DFT-HSE06 predicts that Zr_Hf-N_O in monoclinic HfO2 (q = +2, S = 1/2, 3-fold coordinated O site with a mean Hf–O distance of 2.08 Å, approximate C1 symmetry) has a total hafnium spin population of 0.01 electrons, a total nitrogen spin population of 0.78 electrons, a total oxygen spin population of 0.21 electrons and a total zirconium spin population of -0.01 electrons.
PBEsol on HSE06 geometries gives Mn on Hf's site in HfZrO4 (space group Pc) (polar orthorhombic phase, Hf and Zr in alternate (001) planes, charge 0, spin 3/2, about C1 symmetry) a total hafnium spin population of 0.01 electrons, a total manganese spin population of 2.78 electrons, a total oxygen spin population of 0.17 electrons and a total zirconium spin population of 0.03 electrons.